r2SCAN on r2SCAN+rVV10 geometries gives intact adsorbed Pt(MeCp)Me3 on pristine (-111) facet of m-HfO2 (coverage 0.76 per nm²) an adsorbate-induced vacuum level shift relative to the adsorbate-free surface of -0.82 eV.

r2SCAN on r2SCAN+rVV10 geometries gives reacted HCl (split into Cl (on Al) and H (on O)) on bare α-Al2O3(1-102) (coverage 0.82 per nm²) (remark: other products may be lower) an adsorbate-induced vacuum level shift relative to the adsorbate-free surface of 0.49 eV.

r2SCAN on r2SCAN+rVV10 geometries predicts that the adsorbed product of the step O-BiCl2* + Sb(SiMe3)3 → O-BiCl(Sb(SiMe3)2)* + SiMe3Cl (earlier: BiCl3 binds at O-H and loses Cl as HCl) on (101)-oriented α-cristobalite SiO2 with a single-silanol surface concentration of 4.9 × 10¹⁴ cm⁻² (coverage 0.61 per nm²) (remark: the product may have lower forms) has an adsorbate-induced vacuum level shift relative to the adsorbate-free surface of -0.58 eV.

r2SCAN on r2SCAN+rVV10 geometries predicts that intact adsorbed dicobalt hexacarbonyl tert-butylacetylene on hydroxylated monoclinic ZrO2(-111), with 4.5 bridging OH per nm² (coverage 0.75 per nm²) (remark: at best metastable, as a reacted form is lower) has an adsorbate-induced vacuum level shift relative to the adsorbate-free surface of -0.13 eV.

r2SCAN on r2SCAN+rVV10 geometries predicts that intact adsorbed dicobalt hexacarbonyl tert-butylacetylene on β-Si3N4(0001) with 6.0 NH2 and 6.0 NH per nm² (coverage 0.67 per nm²) has an adsorbate-induced vacuum level shift relative to the adsorbate-free surface of 0.31 eV.

r2SCAN on r2SCAN+rVV10 geometries predicts that reacted SOCl2 (split into Cl2S (with no bond to the surface) and O (on Si)) on Si(100)-2×1 surface saturated with H–Si–Si–OH dimers, all oriented the same way within a row (coverage 0.85 per nm²) (remark: the surface is metastable, as it has a lower form; other products may be lower) has an adsorbate-induced vacuum level shift relative to the adsorbate-free surface of 0.22 eV.

r2SCAN on r2SCAN+rVV10 geometries predicts that reacted Si2H6 (split into H4Si2 (on N) and 2 × H (on Al)) on pristine AlN(10-10) (coverage 1.08 per nm²) (remark: other products may be lower) has an adsorbate-induced vacuum level shift relative to the adsorbate-free surface of 0.14 eV.